Relaxed structures from a DFT study of the gas-phase protolysis TaFI4 + HF → TaF2I3 + HI

They can include metastable forms and fragments. Learned potentials proposed many of the starting structures.

A free molecule (1 F, 4 I and 1 Ta atoms, singlet), relaxed in ωB97X-D3(BJ):
6
pbc="F F F"
Ta -0.022 0.087 -0.018
F -0.48 1.868 -0.391
I 0.629 -2.428 0.512
I 2.466 0.841 0.135
I -1.555 0.212 2.084
I -1.038 -0.58 -2.322

The reactants' complex (2 F, 1 H, 4 I and 1 Ta atoms, singlet), relaxed in ωB97X-D3(BJ):
8
pbc="F F F"
Ta -0.44 -0.067 0.364
F -0.824 1.7 -0.11
I 0.717 -2.451 0.343
I 1.925 0.955 1.227
I -1.728 -0.213 2.576
I -2.21 -0.876 -1.403
F 0.89 0.297 -1.7
H 1.669 0.655 -1.296
